Calculated properties

Formula & Method & Remark & Sulfur interstitial or interstitialcy migration barrier in the [1-30] direction [eV] \\
\hline
diffusion of S along the fcc Ag Σ5 (310)[001] symmetric tilt GB & DFT-PBEsol & the same calculation in r2SCAN missed its lab check; may depend on the cell's width & 0.90 \\